MACE-MPA-0 (machine-learned potential) gives a V_Al⁰ center (site 2 of 3) in tetragonal NbRuCoAl [No. 99] (48-atom host supercell, chemical potentials taken from the elemental phases) (remark: not the ground state) a defect formation energy of 3.10 eV.

rev-vdW-DF2 gives a V_Zn⁰ center (site 1 of 2) in orthorhombic Sc₂Zn₃Si [No. 69] (36-atom host supercell, chemical potentials taken from the elemental phases) (remark: doubtful: it includes the strain energy of another functional's geometry) a defect formation energy of 1.23 eV.

HSE06 predicts that a V_Pt⁰ center in trigonal Pt₂Pd₇ [No. 162] (27 atoms/cell) has a density of electronic states g(E) within roughly 0.4 eV on either side of the Fermi level of 1.175 states/eV per atom.

PBEsol gives a Ga_Mn center in tetragonal Y₂MnSe₄ [No. 141] (1-in-4 replacement) a substitution energy of -0.16 eV.

HSE06 predicts that rhombohedral HgAlBSnO₆ [No. 146] has a ΔEf of -1.79 eV per atom.

r2SCAN+D3(BJ) predicts that a V_S⁰ center (site 2 of 4) in a sheet of Hf₃PtS₈ (36 atoms/cell) has an EA of 4.95 eV.

r2SCAN gives a neutral Si vacancy (next to 6 Ni and 3 Ti) in TiNiSi [P-62m] (27-atom cell) (remark: doubtful: the average over energy may be far from the value at the Fermi level itself, and can even change the other way) a density of electronic states g(E) within roughly 0.4 eV on either side of the Fermi level of 0.632 states/eV per atom.

r2SCAN gives Mn3FeB2C2 [Pm] a density of electronic states g(E) within roughly 0.4 eV on either side of the Fermi level of 0.361 states/eV per atom, a spin polarization ratio near the Fermi energy of 11.20 %, an isotropic shear modulus μ (Hill approximation) of 121.7 GPa, a Young's modulus E in the Hill approximation of 296.3 GPa, a highest spin magnetic moment among all atomic sites of 3.069 μ_B and a Poisson's ratio (Voigt–Reuss–Hill average) of 0.218.

r2SCAN+rVV10 gives an O_P center in rhombohedral CaCu₄P₂ [No. 166] (1-in-8 replacement) a density of electronic states g(E) within roughly 0.4 eV on either side of the Fermi level of 0.197 states/eV per atom.

rev-vdW-DF2 gives B4PN3 [Imm2] a ΔEf of -0.74 eV per atom.

HSE06 gives orthorhombic CrIr₅ [No. 38] a density of electronic states g(E) within roughly 0.4 eV on either side of the Fermi level of 0.680 states/eV per atom.

PBEsol predicts that a film, in (112̄0) orientation, of HgAsP (~9 Å thick, indexed on the ordered crystal's axes, outermost P replaced by Bi) has a work function of 4.12 eV.